First-principles data

We ran HSE06 on BaCdPt (P4/nmm, No. 129) (remark: doubtful: it includes the strain energy of another functional's geometry) and found that its formation energy per atom is -0.62 eV per atom.
We ran HSE06 on Mo3Fe (Pm-3n, No. 223) and found that its formation energy per atom is 0.15 eV per atom.
We ran HSE06 on stannite Cu2CdSnTe4 and found that its calculated energy gap is 0.67 eV.
When CaPdSn2 (Cmcm) is calculated with PBEsol, the volume is 24.2 Å^3/atom.
When Hg6TeSe5 (P1, No. 1) (constrained to the Cd6TeSe5 lattice) is calculated with HSE12s, the calculated energy gap is 0.93 eV.
When AsBi3Se2Te4 (Imm2, No. 44) is calculated with HSE06, the average DOS within approximately ±0.2 eV of the Fermi level is 0.428 states/eV per atom.
When Ba2SrAl2SnO9 (P-3m1, No. 164) is calculated with N12, the average DOS within approximately ±0.4 eV of the Fermi level is 0.721 states/eV per atom.
When C14H12F4Br2N2 (P2_1/c, No. 14) is calculated with PET-MAD-S 1.6+D3(BJ) (machine-learned potential), the formation energy per atom is -0.31 eV per atom.
When La4Pd3Rh (Cm, No. 8) (atomic ordering with Cc symmetry) is calculated with r2SCAN, the average DOS within approximately ±0.4 eV of the Fermi level is 0.682 states/eV per atom and the configurational energy (Cm ordering taken as zero) is -3.498 meV/atom.
When InAlO3 (R3c, No. 161) ((0001) in-plane biaxial strain of -1.5%, no out-of-plane cell relaxation) is calculated with PBEsol, the frequency of the lowest Γ-point optical mode (negative values denote imaginary frequencies) is 148.2 cm⁻¹, the mean high-frequency relative permittivity is 4.193, the mean long-wavelength refractive index is 2.048 and the double refraction (n_e − n_o) is -0.060.
We ran r2SCAN on KMoBr6 (R-3m, No. 166) and found that its formation energy per atom is -1.07 eV per atom.
We ran r2SCAN+rVV10 on CoGe4 (P3_121, No. 152) (constrained to the RuGe4 lattice) and found that its average DOS within approximately ±0.4 eV of the Fermi level is 0.249 states/eV per atom.
When SnCl2O3S2 (P3121) is calculated with LDA (remark: doubtful: it relaxed to a cell whose proportions differ from the given one's by over 8%), the volume is 17.2 Å^3/atom.
When Zr3NbFe2 (P4/mmm, No. 123) (constrained to the Ti3NbFe2 lattice) is calculated with r2SCAN, the bulk modulus B_0 is 281 GPa.
When B4P2BiSb (P3m1, No. 156) is calculated with r2SCAN, the calculated energy gap is 0.00 eV.
We ran r2SCAN on HfTiRh6In4 (Amm2) and found that its average DOS within approximately ±0.4 eV of the Fermi level is 0.459 states/eV per atom.